SrAg2GaSn (space group Imm2), (010) surface, 6.7 Å film; HSE06; work function: 3.8 eV
In4Sc4Y5(101) surface (space group I4/m), 4.4 Å slab; LDA; work function: 2.9 eV
CHf2Zn(10-10) surface (space group P63/mmc), 14.0 Å slab; HSE06; work function: 3.8 eV
Sn3SeTe2 (space group P-3m1), (11-20) surface, 6.5 Å film; revTPSS (remark: doubtful); work function: 4.3 eV